First-principles data

crystal  case  functional  remark  result
t-HfO₂ (101) slab in vacuum (P42/nmc, 6 cation layers)  indexed on a 3.6 × 3.6 × 5.2 Å cell, bare, doped with 1 La for Hf and 1 interstitial H per 45 Å² cell, dopants in the outermost cation layer  PBEsol on r²SCAN+rVV10 geometries  not checked against measurements; the doped film is only metastable  energy of solution of hexagonal La₂O₃ with uptake of H₂O and formation of monoclinic HfO₂ -2.334 eV per La; vacuum-level offset of the doped film minus that of the undoped film (dopant-side face relative to the opposite face) -1.27 eV
t-Hf₀.₅Zr₀.₅O₂ (101) slab in vacuum (P42/nmc, 6 cation layers)  indexed on a 3.6 × 3.6 × 5.2 Å cell, Hf and Zr in alternate planes, bare, doped with 2 La for Hf and 1 O vacancy per 45 Å² cell, dopants in the second cation layer  r²SCAN on r²SCAN+rVV10 geometries  not checked against measurements; the doped film is only metastable  solution energy E_sol of La from hexagonal La₂O₃, with release of monoclinic HfO₂ -0.417 eV per La; vacuum-level offset of the doped film minus that of the undoped film (dopant-side face relative to the opposite face) -1.30 eV